DFT results

According to DFT-LDA, Tl₂NCl [Pmn2₁] has a CBM effective mass of 0.32 m_e.

According to DFT-LDA, the tin sulfide SnS₂ [I4̄2d] (-4.5% equibiaxial strain in (100)) has an E(ε) − E(0) of 17.97 meV/atom and a mean in-plane stress σ∥ (positive = tensile) of -2.651 GPa.

According to HSE06@PBE, LiAlH4 [I41/a] (+2% uniaxial strain along [001]) has a calculated minimum direct band gap of 4.879 eV.

At the GGA-PBEsol level, low cristobalite (SiO₂) (-1% uniaxial strain parallel to [110]) shows a CBM effective mass of 0.54 m_e. Experimentally, SiO2 (amorphous) has an electron mass of 0.5 m_e (film, tunnelling effective mass, thermally grown thin oxide, Fowler-Nordheim tunnelling).

At the HSE06@PBE level, W2Mo2S7Se [Pm] (-3% uniaxial strain along [010], other dimensions held) shows a calculated electronic band gap of 1.28 eV.

At the optB86b-vdW level, cubic BaTiO3 [Pm-3m] (-1.5% biaxial strain in the (001) plane) shows a hole eff. mass (directional harmonic avg.) of 1.134 m_e.

According to GGA-PBEsol, the tin hafnium titanium oxide Sn₂HfTiO₆ [Pmm2] (keeping the Pb₂HfTiO₆ lattice) has a calculated minimum direct band gap of 1.600 eV.

According to AM05, the lithium strontium titanium hydride LiSrTiH₆ [F4̄3m] (-3% strain along [111], no Poisson relaxation) has a net magnetic moment μ of 0.11 Bohr magnetons per atom.

According to GGA-PBE, an isolated sheet of lead sulfide PbS (keeping the SnS lattice) has an average nearest-neighbor distance of 2.700 angstrom, a vertical distance between the top and bottom atoms of 2.856 angstrom and a mean bond length between the Pb site and its 3 nearest neighbours of 2.880 angstrom.

According to GGA-PBEsol, TiCo6Ge6 [P6/mmm] (-2.4% biaxial strain in the (11-20) plane) has an a-axis lattice constant of 4.895 angstrom, a unit-cell edge length c of 7.459 angstrom, a theoretical density of 8.803 g/cm^3, an average nearest-neighbor distance of 2.371 angstrom, a shortest Ti–neighbor distance in the first coordination shell of 2.494 angstrom and a longest center-to-vertex distance in the Ti coordination polyhedron of 3.134 angstrom.

At the HSE06@PBE level, KNO₃ [R3m] (+3% strain along [11̄00], no Poisson relaxation) shows a calculated minimum direct band gap of 5.093 eV.

According to mBJ, the scandium copper gallium oxide ScCu₂GaO₄ [P3̄m1] (remark: doubtful) has a hole eff. mass (directional harmonic avg.) of 1.665 m_e.

At the GGA-PBEsol level, Ge2SiN4 [R3m] (+3% biaxial strain in the (11-20) plane) shows a volume per atom of 9.9 Å³/atom.

According to optB86b-vdW, Zr₂CS MAX phase [P6₃/mmc] has a N(E) within ~0.2 eV of EF of 0.196 states/eV per atom.

According to GGA-PBEsol, Na2Be3S4 [P-6m2] has a ΔEf of -0.94 eV/atom.

At the r2SCAN+D3(BJ) level, Sb₂Te₃ [R3̄m] (-1% equibiaxial strain in (0001)) shows an E(ε) − E(0) of 1.620 meV/atom and a mean in-plane stress σ∥ (positive = tensile) of -0.787 GPa.

At the GGA-PBEsol level, intermetallic Ru₃Rh [P6̄m2] shows a volume per atom of 13.4 Å³/atom.

According to r²SCAN, the hafnium zirconium aluminum nitride HfZr₃AlN₃ [P6̄m2] has a theoretical density of 7.696 g/cm^3, an average nearest-neighbor distance of 2.345 angstrom, an a-axis lattice constant of 3.223 angstrom, a unit-cell edge length c of 25.00 angstrom and a first-shell ⟨d⟩ at the Zr site of 2.292 angstrom.

According to PET-OMAD-S (machine-learned potential), the tantalum niobium carbide TaNbC [P3m1] (-1.2% uniaxial strain parallel to [11̄00]) has an E(ε) − E(0) of 1.837 meV/atom and a uniaxial tensile stress (negative in compression) of -3.151 GPa.

According to PET-OMat-S+D3(BJ) (machine-learned potential), Na₂Sb₄O₁₁ [R3̄c] (+2% equibiaxial strain in (101̄0)) has an E(ε) − E(0) of 6.591 meV/atom and a mean in-plane stress σ∥ (positive = tensile) of 4.307 GPa.

According to PET-OMat-S (machine-learned potential), Ca2NiMoO6 [Fm-3m] has a Voigt–Reuss–Hill shear modulus of 65.13 GPa, a modulus of elasticity (Hill average) of 169.4 GPa, an elastic tensor component C11 of 242.5 GPa, an elastic tensor component C12 of 91.03 GPa, an elastic tensor component C44 of 58.88 GPa and a ν (Hill average) of 0.300.

At the r²SCAN level, hexagonal diamond Si (+1.6% uniaxial strain parallel to [0001]) shows a strain averaged over the two transverse directions of -0.211 %.

According to DFT-LDA, the mercury zinc sulfide HgZnS₂ [P3m1] (+1.6% (0001) biaxial strain, out-of-plane dimension fixed) (remark: doubtful) has an E(ε) − E(0) of 4.804 meV/atom.

According to GGA-PBEsol, intermetallic Au₅Cu₃Sn₈ [P2/m] has a N(E) within ~0.4 eV of EF of 0.349 states/eV per atom.